Simulation summary

When an As–O defect pair (As(Ga)–O(As)) in GaAs (defect charge -1, Cs point symmetry) is calculated with RPBE at r2SCAN's lattice (remark: may depend on the cell's size and k-points), the average distance between the defect O atom and 2 neighboring Ga atoms is 1.922 angstrom.